* HfTi3AlN3 [P-6m2]: rSCAN DOS within ~0.4 eV of E_F 0.273 states/eV per atom
* ScTaO4 [Cmc21], at 5 GPa: DFT (PBEsol) mean atomic volume 12.1 A^3/atom
* tetragonal La₂CoO₄ [No. 139], in the ferromagnetic phase: DFT (PBEsol) maximum local spin moment 1.378 μ_B [experimental value: La2CoO4 (phase not stated): ordered moment = 2.9 μB (single crystal, for Co, same in both magnetic phases, not corrected for zero-point reduction, neutron diffraction)]
* rhombohedral MnCoSn₂O₆ [No. 146], -1.2% (0001) biaxial strain: rigid-ion Morse (force field) energy relative to the unstrained structure 2.969 meV/atom, average in-plane stress (tensile positive) -3.444 GPa
* orthorhombic HfZrTi₂Se₈ [No. 21]: DFT (PBEsol) lowest zone-center optical phonon frequency (negative if imaginary) -66.28 cm^-1
* trigonal W₃MoCrN₅ [No. 156], uniaxial strain ε = +1% along [0001]: SevenNet-l3i5 (machine-learned potential) mean atomic volume 10.1 A^3/atom
* tetragonal AlCd₂ [No. 139]: PBE+SOC DOS within ~0.2 eV of E_F 0.307 states/eV per atom, mean Fermi speed 12.28 10⁵ m/s
* trigonal Ga₂CO [No. 156]: PET-MAD-S 1.6 (machine-learned potential) mean atomic volume 12.3 A^3/atom